Simulation summary

crystal & system & method & remark & result \\
\hline
layered hexagonal (held flat) AlN with Sr on 8.33% of the cation sites and Ti on 8.33% of the cation sites & stress-free, one quasi-random Al40Sr4Ti4N48 cell & r2SCAN+rVV10 & the same calculation in HSE06 missed its lab check & calculated energy gap (counting any defect levels) 1.45 eV \\
wurtzite ZnS with Cd on 33.3% of the cation sites & stress-free, one quasi-random Zn32Cd16S48 cell, lowest unconstrained path found for polarization reversal in 48 formula units & HSE06 on r2SCAN+rVV10 geometries & - & calculated energy gap (at the transition state) 2.93 eV \\
wurtzite Al0.75Sc0.25N with As on 8.33% of the anion sites & stress-free, one quasi-random Al36Sc12N44As4 cell & HSE06 on r2SCAN+rVV10 geometries & this method missed its lab check & calculated energy gap (counting any defect levels) 2.47 eV \\
polar orthorhombic HfO2 (space group Pca2_1) with 6.25% of the cations replaced by Y and 6.25% by Ta & (001) film, biaxial strain ε = -2%, one Hf28Y2Ta2O64 quasirandom cell, lowest-lying unconstrained +P to −P path found, 32 f.u. & HSE06 on r2SCAN+rVV10 geometries & - & calculated energy gap (at the transition state) 5.41 eV \\
B/Gd co-doped zinc-blende AlN (4.17% B and 4.17% Gd, as fractions of cation sites) & fully relaxed, single Al44B2Gd2N48 SQS & HSE06 on r2SCAN+rVV10 geometries & this method missed its lab check; 4f levels left out & calculated energy gap (counting any defect levels) 4.14 eV \\
aluminum and tantalum co-doped ZrO2, antipolar orthorhombic phase (Pbca), at 6.25% and 6.25% of cation sites, respectively & polar-phase (001) in-plane lattice, ε_∥ = 0%, this phase in its lowest-energy epitaxial orientation, single quasirandom Zr28Al2Ta2O64 supercell & r²SCAN & not checked against measurements & calculated energy gap (counting any defect levels) 4.05 eV \\
Na/Al co-substituted ZnO in the layered hexagonal phase, kept flat, with cation-site fractions of 8.33% and 8.33%, respectively & fully relaxed, single Zn40Na4Al4O48 SQS & HSE06 on r2SCAN+rVV10 geometries & this method missed its lab check & calculated energy gap (counting any defect levels) 2.65 eV \\
a bilayer of GaSe-type Ga2SSe (Se-Ga-Ga-S from the bottom) on GaSe in AbbA BaaB stacking & sites lettered from the bottom, anions in capitals, strained to a common lattice & HSE06 on r2SCAN+rVV10 geometries & not checked against measurements & calculated energy gap 2.58 eV \\
zb-AlN:Fe with Fe on 16.7% of cation sites & fully relaxed, single Al40Fe8N48 SQS & HSE06 on r2SCAN+rVV10 geometries & this method missed its lab check; an electronic state is unsure & calculated energy gap (counting any defect levels) 2.02 eV \\
3R-like MoSi2N4 homobilayer with the stacking sequence AbBcBbA BcCaCcB & strain: -2% biaxial, stacking order: bottom → top, anions: uppercase & r2SCAN+rVV10 & not checked against measurements & calculated energy gap 2.31 eV \\
Pca2₁ ZrO2 with 6.25% Ga on cation sites, compensated by vacancies on 1.56% of O sites & polar-phase (111) in-plane lattice, ε_∥ = +2%, this phase in its lowest-energy epitaxial orientation, single quasirandom Zr30Ga2O63 supercell & HSE06 on r2SCAN+rVV10 geometries & not checked against measurements & calculated energy gap (counting any defect levels) 5.09 eV \\
zirconium-doped, cation-deficient ZnO, hexagonal BN-like polymorph with planarity enforced, 4.17% dopant and 4.17% compensating vacancies on cation sites & fully relaxed, single Zn44Zr2O48 SQS & HSE06 on r2SCAN+rVV10 geometries & this method missed its lab check & calculated energy gap (counting any defect levels) 2.60 eV \\
polar orthorhombic (Pca21) Hf0.5Zr0.5O2 & clamped to the polar phase's (101) plane at +2% biaxial strain, in its own lowest orientation, one quasi-random Hf16Zr16O64 cell & HSE06 on r2SCAN+rVV10 geometries & not checked against measurements & calculated energy gap 5.63 eV \\
wurtzite AlN with Be on 25% of the cation sites and Si on 25% of the cation sites & stress-free, one quasi-random Al24Be12Si12N48 cell & HSE06 on r2SCAN+rVV10 geometries & this method missed its lab check & calculated energy gap (counting any defect levels) 5.13 eV \\
monoclinic (P21/c) HfO2 with Al on 6.25% of the cation sites and W on 3.12% of the cation sites & stress-free, one quasi-random Hf29Al2WO64 cell & r2SCAN+rVV10 & not checked against measurements & calculated energy gap (counting any defect levels) 2.77 eV \\
perovskite SrTiO3:Ba (4 Ba_Sr per 8 f.u.) & one quasi-random cell, (110) film clamped to the lattice of SrRuO3, space group Ama2 & DD-PBE0 on r2SCAN+rVV10 geometries & not checked against measurements; functionals give different space groups; for one orientation of the dopants & calculated energy gap 3.41 eV \\
HfO2 in the polar orthorhombic (Pca2₁) phase with anion-site N (3.12%) and compensating vacancies on 1.56% of the O sites & (111) film, -2% biaxial, Hf32O61N2 cell, uniform reversal (polar and spacer layers interchange) & HSE06 on r2SCAN+rVV10 geometries & - & calculated energy gap (at the transition state) 4.77 eV \\
Be/Zr co-substituted AlN in the layered hexagonal phase, kept flat, with cation-site fractions of 16.7% and 16.7%, respectively & fully relaxed, single Al32Be8Zr8N48 SQS & HSE06 on r2SCAN+rVV10 geometries & this method missed its lab check & calculated energy gap (counting any defect levels) 1.55 eV \\
polar orthorhombic (Pca21) HfO2 with Ti on 12.5% of the cation sites & polar-phase (001) in-plane lattice, ε_∥ = +2%, this phase in its lowest-energy epitaxial orientation, single quasirandom Hf28Ti4O64 supercell & HSE06 on r2SCAN+rVV10 geometries & not checked against measurements & calculated energy gap (counting any defect levels) 4.65 eV \\
SrZrO3 (perovskite, 8 f.u.) with 1 Bi-for-Sr and 1 Na-for-Sr substitutions & most favorable arrangement found, P1 symmetry, no external stress & DD-PBE0 on r2SCAN+rVV10 geometries & not checked against measurements; functionals give different space groups & calculated energy gap 5.35 eV \\
Li/Al co-doped zinc-blende ZnO (25% Li and 25% Al, as fractions of cation sites) & fully relaxed, single Zn24Li12Al12O48 SQS & HSE06 on r2SCAN+rVV10 geometries & this method missed its lab check & calculated energy gap (counting any defect levels) 2.98 eV \\
Ruddlesden-Popper Sr4Ti3O10 with 1 La for Sr and 1 Na for Sr in 2 formula units & lowest arrangement found, stress-free, space group P1 & HSE06 on r2SCAN+rVV10 geometries & not checked against measurements; the Ruddlesden-Popper cell can't hold tilts that may lower it & calculated energy gap 3.53 eV \\
lanthanum- and antimony-doped TiO2 anatase (1 La and 1 Sb in place of titanium in 16 formula units) & most favorable arrangement found, P1 symmetry, no external stress & DD-PBE0 on r2SCAN+rVV10 geometries & not checked against measurements; functionals give different space groups & calculated energy gap 3.60 eV \\
bilayer of PtSSe (S-Pt-Se from the bottom) in AbC BaC stacking & bottom-up stacking notation, uppercase anions & r2SCAN+rVV10 & not checked against measurements & calculated energy gap 1.01 eV \\